{"formula": "Cs₂RbCmF₆", "sg": "Fm-3m, #225", "xc": "r²SCAN", "electron effective mass [m0]": 0.48}
{"formula": "CsAcW₂O₇", "sg": "P4/mmm, #123", "xc": "r2SCAN+U", "electron effective mass [m0]": 2.00}
{"formula": "Li2GeAs2", "sg": "P21/c", "xc": "r²SCAN", "electron effective mass [m0]": 0.70}
{"formula": "OsTe₂Cl₁₂", "sg": "P-1, #2", "xc": "r2SCAN+rVV10", "electron effective mass [m0]": 19.00}
{"formula": "MnFe₂I₈", "sg": "C2/m, #12", "xc": "r2SCAN+U+rVV10", "electron effective mass [m0]": 4.70}
{"formula": "AgScSe2", "sg": "P212121", "xc": "r²SCAN", "electron effective mass [m0]": 1.40}
{"formula": "Cs4Hg2PbSn", "sg": "Amm2", "xc": "r²SCAN", "electron effective mass [m0]": 0.67}
{"formula": "Sr₃ScRhO₆", "sg": "R-3c, #167", "xc": "r²SCAN", "electron effective mass [m0]": 6.00}
{"formula": "Rb₃Cd₂ZnF₉", "sg": "P-3m1, #164", "xc": "r²SCAN", "electron effective mass [m0]": 0.46}
{"formula": "Ba₂NdPaAs₄", "sg": "P2/m, #10", "xc": "r2SCAN+rVV10", "electron effective mass [m0]": 0.36}
{"formula": "Rb₂Ac₂NpS₆", "sg": "C2/m, #12", "xc": "r2SCAN+rVV10", "electron effective mass [m0]": 8.80}
{"formula": "C₂₈H₂₉NO₅", "sg": "P1, #1", "xc": "r2SCAN+rVV10", "electron effective mass [m0]": 14.00}